Computed values

Calculations on the surface reaction between Al(CH3)3* and MoF6* giving Al(CH3)3F* and MoF5* on molybdenum (111) with harmonic transition-state theory on rev-vdW-DF2 (remark: this method missed its lab check on barriers; the path may rise further; a lower minimum lies just before the saddle; only an estimate, as no saddle converged; further bonds break past the saddle) yield a log₁₀(k_1/s⁻¹), forward step, per site with θ = 1 for each adsorbed reactant, T = 200 °C of 9.5, a log₁₀(k_1/s⁻¹), forward step, per site with θ = 1 for each adsorbed reactant, T = 300 °C of 9.8 and a log₁₀(k_1/s⁻¹), forward step, per site with θ = 1 for each adsorbed reactant, T = 400 °C of 9.9.
With harmonic transition-state theory on r2SCAN+rVV10//rev-vdW-DF2, we obtain for F transfer from adsorbed TiF4 to the Si/Ti-terminated C54-TiSi2(131) surface (unit cell with a < b < c) to give TiF3* and F* (remark: the same calculation in rev-vdW-DF2 missed its lab check on barriers; the barrier may be too low, as DFT didn't follow the whole path) a 200 °C forward rate constant, log10(k/s⁻¹) of 9.1, a 300 °C forward rate constant, log10(k/s⁻¹) of 9.8, a 400 °C forward rate constant, log10(k/s⁻¹) of 10.2, a common logarithm of the rate constant of the back reaction in s⁻¹ per site, at 300 °C and unit coverages of 2.0 and a base-10 logarithm of the reactive sticking coefficient at 300 °C of 0.0.